## Li/P co-substituted wurtzite GaN with cation-site fractions of 4.17% Li and 4.17% P, stress-free, single Ga44Li2P2N48 special quasirandom structure, collective polarization reversal through the hexagonal-BN-like intermediate
r2SCAN+rVV10 results
mean anion displacement between the two polarization states, relative to the cations: 1.271 angstrom
Z* of an anion averaged over its travel: -2.98 e

## amorphous ternary oxide containing indium and gallium in a mole ratio of 1 to 2, O atom (bonded to 2 In and 1 Ga at 1.80 to 2.11 Å), quenched structure 8, no defects
HSE06 on r2SCAN geometries results
remark: such values missed their lab check; a learned potential made the glass
electric quadrupole coupling constant C_Q of the O-17 nucleus: 6.36 MHz

## As on Si's site near the interface of SiO2 on Si0.75Ge0.25(001) strained to Si, 1.2 Å deep in the a-SiO2 layer measured from interface 1, bonded to 4 O
HSE06 results
remark: one site in one model; includes a wider rearrangement of the stack; the defect moves or rebonds away from this site; this method missed its lab check; includes rebonding
configuration-coordinate difference ΔQ between the 0 and -1 charge states: 18.5 amu^½ Å

## rutile TiO2 [P42/mnm], Cu on Ti's site, net spin 1 μB at charge -2 and 0 μB at charge -3
DD-r2SCAN results
remark: depends on the cell's size
transition level ε(2-/3-) measured from the VBM: 2.91 eV
transition level ε(2-/3-) measured down from the CBM: 0.56 eV

## the reaction SiH3Cl* → SiH3* + Cl* on Ni-terminated δ-Ni2Si(100) (axes b < a < c) precovered with 2.9 PF3 per nm², 1.05 nm² cell
optB88-vdW//rev-vdW-DF2 results
remark: the same calculation in rev-vdW-DF2 missed its lab check on clean surfaces' barriers; the barrier may be too high, as the path starts above the reactants' lowest state; the layer rearranges into a higher form than its reference, and a lower one may exist
transition-state level on the energy profile, with the gas-phase reactant as zero: -0.91 eV
transition-state destabilisation relative to the clean surface, both energies referenced to the gas (positive = less stable): 0.15 eV

## cubic BAs [F-43m], Cr on B's site, net spin 3 μB at charge 0 and 4 μB at charge -1
r2SCAN results
remark: the carrier changes its orbital on the way; such barriers missed their lab check, and real ones can be far lower
ΔEb for e⁻ capture (Marcus), initial charge state 0: 0.07 eV
Marcus activation energy for hole capture by the defect in charge state -1: 1.40 eV

## aqueous cleavage of the Ti-N bond of Ti(NH2)3-NHTi(NH2)3 (a cluster model of a nitrogen-rich nitride of Ti) by HF with H3O⁺, reactants plus 3 explicit H2O, preformed etchant complex conc. 1 M, incoming group attaches to the metal first
ωB97M-V/SMD//B3LYP-D4 results
remark: this method missed its lab check; the metal has fewer neighbors than in many solids, so may react far more easily than its film; the metal may hold too few waters; ωB97M-V's barriers on metals are below measured ones; forms with a further bridge, which can be much lower, were left out
gas-phase electronic contribution to the activation free energy at 25 °C: 31.0 kJ mol⁻¹
ΔΔG‡_solv (continuum model, 25 °C): 19.1 kJ mol⁻¹
ZPE contribution to ΔG‡ at 25 °C: -3.8 kJ mol⁻¹
thermal contribution to the activation enthalpy (excluding zero-point energy) at 25 °C: -2.2 kJ mol⁻¹
−TΔ‡S (25 °C): 6.0 kJ mol⁻¹

## reaction MoO2Cl2* + Si* → MoO2Cl* + SiCl* on Si-terminated Mo3Si(110) precovered with 11.8 O per nm², in-plane cell area 1.35 nm²
harmonic transition-state theory on optB88-vdW//rev-vdW-DF2 results
remark: the same calculation in rev-vdW-DF2 missed its lab check on clean surfaces' barriers; the surface itself rearranges; the layer rearranges into a higher form than its reference, and a lower one may exist; it may split as it lands; the layer has a lower arrangement that the search missed; the barrier may be too high, as the path starts above the reactants' lowest state
log10 of the forward reaction rate per site in s⁻¹ at unit coverages and 200 °C: -26.0
log10 of the forward reaction rate per site in s⁻¹ at unit coverages and 300 °C: -19.1
log10 of the forward reaction rate per site in s⁻¹ at unit coverages and 400 °C: -14.3

## non-crystalline MgAl2O4, one N2 molecule, at one cell's bottleneck, in a ring of 5 Al, 1 Mg and 6 O atoms, centred 1.71 Å from the nearest atom of the undisturbed glass, closest contact N to O 2.21 Å
transition-state theory on r2SCAN+rVV10 results
remark: not checked against measurements; a learned potential made the glass; bonds of the glass change; the gas is partly an ion, which semilocal DFT favours; a lower path may be missing; uncertain by an order of magnitude or more; a real film may be far more permeable
log₁₀[P/(mol m⁻¹ s⁻¹ Pa⁻¹)] (that cell, dilute gas, 25 °C): -78.7
log₁₀[P/(mol m⁻¹ s⁻¹ Pa⁻¹)] (that cell, dilute gas, 200 °C): -55.5
log₁₀[P/(mol m⁻¹ s⁻¹ Pa⁻¹)] (that cell, dilute gas, 400 °C): -43.6

## intermediate of H3PO4-mediated Si-N bond scission in Si(NH2)3-NH2 (silicon nitride cluster model) in aqueous solution, no further explicit waters, etchant at 1 mol/L, associative path; at this point: adduct
ωB97M-V/SMD//B3LYP-D4 results
Wiberg bond index of the Si–N bond to the leaving group: 0.46
IAO net charge q(Si) of the central atom: 1.73 e
IAO charge on the leaving N: -0.77 e
Si-O Wiberg bond order (new bond): 0.61

## gallium(III) phosphide (GaP), Si–Si complex (Si_Ga–Si_Ga), charge +1, spin 1/2, about C2v symmetry, nucleus: P with 1 Si at 2.27 Å and 3 Ga at 2.37 to 2.39 Å, 2.27 Å from the atom with the most spin, mean of 2 alike
DD-PBE0 on HSE06 geometries results
remark: the isotropic part lacks core polarization
isotropic ³¹P hyperfine coupling constant: 245 MHz
anisotropic part of the ³¹P hyperfine tensor, (A∥ − a_iso)/2: 13.7 MHz

## (0001) face of beta-Si3N4 carrying 6.0 NH2 and 6.0 NH groups per square nanometer, etch step (*N)SnF3 + HF(g) → *NH + SnF4(g) (HF breaking the last Sn-N back bond; once the site has reacted with 2 HF; Sn in place of the reacting Si atom; the site also has a dative bond to *NH; the site also has a dative bond to *NH2), simulation cell of 1.50 nm²
r2SCAN+rVV10 results
ZPE correction to Ea (adsorbed state → TS): -0.03 eV
ZPE correction to the reactant adsorption energy: 0.05 eV

## titanium (Ti) [P6_3/mmc], open ledge with line direction [1-100] on the (0001)-oriented surface, average of the two alternating single-layer steps on the unreconstructed stepped (11-27) surface with 5.1 Å wide terraces
r2SCAN+rVV10 on rescaled PBEsol geometries results
remark: this method missed its lab check
ledge formation energy per edge repeat unit: 538 meV
step formation energy β per unit length: 106.1 meV/Å

## gallium(III) nitride (GaN), B–Fe complex (B_Ga–Fe_Ga), charge state -1, total spin 2, approximate point group C1
r2SCAN on HSE06 geometries results
total boron spin population: 0.00 electrons
total iron spin population: 3.55 electrons
total gallium spin population: 0.08 electrons
total nitrogen spin population: 0.37 electrons

## a-InGaZnO (In:Ga:Zn = 5:1:3), In atom (bonded to 6 O; 2.88 Å from the defect) at an O vacancy holding two H (charge +2; as one H on metal and a hydroxyl; the missing O was bonded to 2 In and 2 Zn; nearest metals In at 1.9 Å, Zn at 2.1 Å, Zn at 2.2 Å, In at 2.6 Å and Zn at 3.7 Å)
r2SCAN results
remark: such values missed their lab check, which had only other elements; a learned potential made the glass; the sign means little, as η is near 1
¹¹⁵In NMR quadrupolar coupling parameter C_Q: -165 MHz
quadrupolar asymmetry: 0.99

## clean Mo(110) surface, C atom (bonded to O and 2 C, and to Mo of the surface; one of 2 alike) of intact adsorbed 2,2,6,6-tetramethyl-3,5-heptanedione (enol), surface coverage 0.65 nm⁻²
RPBE ΔSCF on r2SCAN+rVV10 geometries results
remark: not checked against measurements
core-level C 1s binding-energy shift (relative to C bonded to O and 2 C in gaseous Hthd, a mean over 2 such atoms, after adding the adsorbate-free surface's work function): -2.42 eV

## TS of the gas-phase ligand exchange PtF6 + SiH3N(CH3)2 → Pt(N(CH3)2)F5 + SiH3F, elementary step 2/2, S = 1 spin surface
ωB97X-D3(BJ) results
magnitude of the imaginary vibrational frequency: 310 cm^-1
F–N bond length (additional bond between the reactants): 2.15 angstrom
Mayer bond order for the additional inter-reactant F-N bond: 0.12
F–Si bond length (additional bond between the reactants): 2.35 angstrom
Mayer bond order for the additional inter-reactant F-Si bond: 0.19
Hirshfeld fragment charge (first reactant): -0.68 e

## reaction Ru(cyclo[CH2CHCHCHCHCH])(cymene)* → Ru(cymene)* + cyclo[CH2CHCHCHCHCH]* on Ru(0001), cymene: p-cymene
harmonic transition-state theory on rev-vdW-DF2 results
remark: this method missed its lab check on barriers; an adsorbate's ring lies on the surface, and has nearly left its metal; the barrier may be far too high, as the path may not begin at the reactant's lowest pose; no saddle, as the path falls straight to the products
log10(k1/s⁻¹), forward step, T = 200 °C: 1.7
log10(k1/s⁻¹), forward step, T = 300 °C: 3.8
log10(k1/s⁻¹), forward step, T = 400 °C: 5.2

## amorphous In-Ga oxide (In:Ga = 2:1), O atom (bonded to 3 In; 3.11 Å from the defect) at an O vacancy holding one H (charge -1; as H on metal; the missing O was bonded to 1 In and 2 Ga; nearest metals In at 1.7 Å, Ga at 1.9 Å, Ga at 2.4 Å, In at 3.2 Å and Ga at 3.4 Å)
r2SCAN results
remark: such values missed their lab check; a learned potential made the glass; it may ionize in a larger cell; metals trap two of the electrons, and in HSE06 such forms are almost never as stable as charge +1
electric quadrupole coupling constant C_Q of the O-17 nucleus: 4.50 MHz
quadrupolar asymmetry: 0.10

## amorphous InGaZnO4 (cooled at 270 K/ps), O atom (bonded to 2 In, 1 Ga and 1 Zn; 3.29 Å from the defect) at an O vacancy with one H 2.3 Å away (charge -1; as H on metal; the missing O was bonded to 2 In and 2 Zn; the metals nearest to the vacant site are Zn at 1.6 Å, In at 1.8 Å, Zn at 1.9 Å, In at 2.3 Å and Ga at 3.4 Å)
r2SCAN results
remark: not checked against measurements; a learned potential made the glass; it may ionize in a larger cell; metals trap two of the electrons, and in HSE06 such forms are almost never as stable as charge +1; without the cell's charged background, about 0.2 eV higher per unit of positive charge; with the core hole its sign may differ
O 1s BE shift (initial state only) vs. mean O BE of the defect-free film: -0.14 eV
initial-state chemical shift of the O 1s XPS binding energy from the same atom's defect-free value: -0.03 eV

## a bilayer of GaSe-type Ga2SSe (S-Ga-Ga-Se from the bottom) on ZrS2 in AbC AccA stacking, sites lettered from the bottom, anions in capitals, strained to a common lattice
HSE06 on r2SCAN+rVV10 geometries results
remark: not checked against measurements
theoretical Eg: 1.44 eV

## a-InGaZnO (In:Ga:Zn = 3:1:1), O atom (neighbours Zn at 2.07 Å (which has 4 O), In at 2.10 Å (5 O), In at 2.27 Å (4 O), In at 2.29 Å (6 O); 1.7 Å from the defect) at an O vacancy (charge +2; the missing O was bonded to 2 In and 2 Zn; nearest metals In at 2.0 Å, In at 2.2 Å, Zn at 2.6 Å, Zn at 2.9 Å and Zn at 3.1 Å)
LAK with a full core hole on r2SCAN geometries results
remark: such values missed their lab check; a learned potential made the glass; includes a lasting rearrangement of the glass
O K-edge onset energy relative to that of the same atom in the defect-free cell: -0.43 eV
E_centroid(with defect) − E_centroid(without defect) for the same atom's O K-edge absorption: -0.17 eV

## O vacancy with added H near the interface of amorphous Al2O3 on SnO(001), distance from interface 1 into the amorphous Al2O3: 1.1 Å
HSE06+D3(BJ) results
remark: one site in one model; this method missed its lab check
Fermi contact coupling of 27Al at the atom carrying the most spin, charge state 0: 939.5 MHz

## EtOH adsorbed on bare Nb(110), coverage 0.81 per nm², intact
rev-vdW-DF2 results
remark: the same calculation in r2SCAN+rVV10 missed its lab check; at best metastable, as a reacted form is lower in r2SCAN+rVV10
energy of adsorption, negative when adsorption is favorable: -0.98 eV